Calculated properties

formula & symmetry & functional & remark & energy of mixing from Ag4Au2TaNbS8 and Ag4Au2TaNbSe8 in the P-4m2 structure [meV/atom] \\
\hline
monoclinic ordered Ag$_{2}$AuTa$_{0.5}$Nb$_{0.5}$Se$_{1.5}$S$_{2.5}$ & #6 & DFT-HSE06 & doubtful: it includes the strain energy of another functional's geometry & -2.745 \\